Calculated properties

Compound & Symmetry & Functional & Result & experiment \\
\hline
zircon-type tantalum orthoborate & - & r²SCAN & density 8.00 g/cm³; E$_{coh}$ per atom 7.18 eV/atom & density = 7.86 g/cm³ (behierite) \\
Pa$_{3}$TlO$_{8}$ & R$\bar{3}$m, no. 166 & r2SCAN+rVV10 & density 9.50 g/cm³; energy relative to competing phases 48 meV per atom; E$_{coh}$ per atom 7.27 eV/atom & - \\